With LAK ΔSCF on r²SCAN geometries, we obtain for an In atom (neighbours O at 2.06, 2.09, 2.11, 2.17 and 2.18 Å; nearest metal Ga at 2.91 Å; 2.55 Å from the defect) at interstitial H (charge +1; as a hydroxyl; nearest metals In at 2.6 Å, In at 2.6 Å, In at 2.8 Å, Ga at 3.3 Å and In at 3.3 Å) in a-InGaZnO4 (remark: not checked against measurements; a learned potential made the glass; without the cell's charged background, about 0.2 eV higher per unit of positive charge) a XPS chemical shift ΔEb of the In 3d level relative to its mean in the defect-free film of 0.09 eV.